crystal; system; method; S 3p component of the MO hosting the attached electron after anion rearrangement [%]; O 2p component of the MO hosting the attached electron after anion rearrangement [%]; RMS orbital radius r_rms of the additional electron in the rearranged negative ion [angstrom]
gaseous S(OH)(OEt); name: ethoxo(hydroxo)sulfur; ωB97M-V//ωB97X-D3(BJ); 63; 33; 1.6